Computed values

With rev-vdW-DF2, we obtain for CH2CCH adsorbed on Ir(211) a shortest bond from adsorbate C to surface Ir of 2.06 Å, a longest C-H bond length within the adsorbate of 1.10 Å and a longest C-C bond length within the adsorbate of 1.45 Å.